When HfFeGe (#62) is calculated with r²SCAN, the states at the Fermi level is 0.27 per eV per atom.

We ran r2SCAN+U on CuNiF₅ (#71) and found that its nearest neighbours (Cu–F) is 1.80 Å and its nearest neighbours (Ni–F) is 1.89 Å.

When Tl₂NpBr₂Cl₄ (#12) is calculated with r2SCAN+rVV10, the nearest neighbours (Np–Cl) is 2.60 Å, the nearest neighbours (Np–Br) is 2.76 Å and the nearest neighbours (Tl–Cl) is 3.28 Å.

When BaRuGe (#129) is calculated with r2SCAN+rVV10, the states at the Fermi level is 0.41 per eV per atom.

When CsHoGeSe₃ (#11) is calculated with r2SCAN+rVV10, the electron mass (along b) is 0.16 m_e, the electron mass (at 4° from a) is 2.2 m_e and the electron mass (at 4° from the normal to the ab plane) is 23 m_e.

When Sr₂LaMg₂In₂ (#166) is calculated with r²SCAN, the states at the Fermi level is 0.40 per eV per atom.

We ran r2SCAN+U on Cs₃WF₇ (#127) and found that its electrons per atom (filled shells, Cs 5p) is 6.0, its band centre from the valence band top (filled shells, Cs 5p) is -7.37 eV, its electrons per atom (filled shells, W 5d) is 3.3, its band centre from the valence band top (filled shells, W 5d) is -3.95 eV, its electrons per atom (filled shells, F 2p) is 5.7 and its band centre from the valence band top (filled shells, F 2p) is -4.53 eV.

We ran r2SCAN+U on FeZrF₆ (#2) and found that its field gradient Vzz (Fe) is 19.8 ×10²¹ V/m², its field gradient's asymmetry (Fe) is 0.03, its field gradient Vzz (Zr) is 2.96 ×10²¹ V/m², its field gradient's asymmetry (Zr) is 0.19, its quadrupole coupling size (Zr) is 12.6 MHz and its highest NQR line (Zr) is 3.75 MHz.

We ran r²SCAN on Ba₂Zn₂Si (#12) and found that its magnetisation is 0.013 T and its spin polarisation at Fermi level is -13 %.

When C₁₈H₁₃N₃ (#2) is calculated with r2SCAN+rVV10, the mean Bader charge (C) is 0.17 e, the mean Bader charge (H) is 0.06 e and the mean Bader charge (N) is -1.28 e.

We ran r²SCAN on Ba₉Mg₄N (#87) and found that its nearest neighbours (Ba–N) is 2.68 Å and its nearest neighbours (Ba–Mg) is 3.79 Å.

When Na₃Ag₃CdBr₈ (#166) is calculated with r2SCAN+rVV10, the mean Bader charge (Na) is 0.87 e, the mean Bader charge (Ag) is 0.54 e, the mean Bader charge (Cd) is 1.08 e and the mean Bader charge (Br) is -0.66 e.